Computed values

HSE06 run on β-Ga2O3 [C2/m], In on Ga's site next to Mg on Ga's site, charge +1, spin 1, on the Ga site with 6 O at a mean 2.00 Å and the Ga site with 6 O at a mean 2.00 Å, about C1 symmetry, nucleus: Ga with 6 O at 1.92 to 2.12 Å, 2.12 Å from the atom with the most spin (remark: the isotropic part lacks core polarization) finished: principal ⁶⁹Ga hyperfine value (smallest in size) = -18.5 MHz, principal ⁶⁹Ga hyperfine value (middle in size) = -18.9 MHz, principal ⁶⁹Ga hyperfine value (largest in size) = -19.1 MHz
HSE06 run on zinc-blende GaP [F-43m], P vacancy neighboring substitutional Cd on the Ga site, charge +1, spin 1/2, about Cs symmetry, nucleus: Ga with 4 P at 2.36 to 2.39 Å, 3.7 Å from the atom with the most spin, mean of 2 alike (remark: this charge is never the stable one; the isotropic part lacks core polarization) finished: principal ⁶⁹Ga hyperfine value (smallest in size) = 22.2 MHz, principal ⁶⁹Ga hyperfine value (middle in size) = 22.7 MHz, principal ⁶⁹Ga hyperfine value (largest in size) = 27.7 MHz
HSE06 run on wurtzite GaN [P63mc], substitutional Mn on the Ga site neighboring substitutional As on the N site, charge 0, spin 2, about C3v symmetry, nucleus: Ga with 4 N at 1.92 to 1.96 Å, 3.26 Å from the atom with the most spin, mean of 6 alike (remark: the isotropic part lacks core polarization) finished: principal ⁶⁹Ga hyperfine value (smallest in size) = 15.3 MHz, principal ⁶⁹Ga hyperfine value (middle in size) = 16.0 MHz, principal ⁶⁹Ga hyperfine value (largest in size) = 18.8 MHz
HSE06 run on alpha-quartz SiO2 [P3221], Li interstitial neighboring substitutional Ga on the Si site, charge +1, spin 1/2, about C1 symmetry, nucleus: Ga with 4 O at 1.74 to 1.93 Å and 1 Li at 2.63 Å, part of the defect, 1.93 Å from the atom with the most spin (remark: HSE06, which gave the structure, may spread the hole too far; the isotropic part lacks core polarization) finished: principal ⁶⁹Ga hyperfine value (smallest in size) = -57.9 MHz, principal ⁶⁹Ga hyperfine value (middle in size) = -60.2 MHz, principal ⁶⁹Ga hyperfine value (largest in size) = -62.8 MHz
HSE06 run on InGaZnO4 (indium gallium zinc oxide) [P2/m], substitutional Sn on the Ga site neighboring substitutional Li on the Zn site, Ga and Zn ordered in rows, charge +1, spin 1/2, about C1 symmetry, nucleus: Ga with 5 O at 1.85 to 2.12 Å, 1.97 Å from the atom with the most spin (remark: the isotropic part lacks core polarization) finished: principal ⁶⁹Ga hyperfine value (smallest in size) = -63.5 MHz, principal ⁶⁹Ga hyperfine value (middle in size) = -65.0 MHz, principal ⁶⁹Ga hyperfine value (largest in size) = -67.4 MHz